Calculated properties

## Mn2Fe2Ni3 (Imm2)
DFT-r2SCAN results
density of states within about 0.2 eV of the Fermi energy: 0.670 states/eV per atom
DOS spin polarization near E_F: -54.74 %
maximum local spin moment: 3.606 μ_B

## C12H12Te4 (C2/m), at 4.5 GPa
v2-sregTM results
calculated min. direct gap: 0.456 eV